- wurtzite GaN in P63mc, As on N's site next to Fe on Ga's site, charge -1, spin 2, about C1 symmetry, nucleus: Ga with 4 N at 1.94 to 1.95 Å, 4.64 Å from the atom with the most spin: HSE06 nuclear quadrupole coupling constant (NQCC) of gallium-69 1.89 MHz, η_EFG 0.27, atomic spin population (Voronoi partitioning) 0.008 electrons, s-projected spin magnetization within the atom's PAW sphere 0.003 electrons, p-orbital spin population in the atom's PAW sphere 0.005 electrons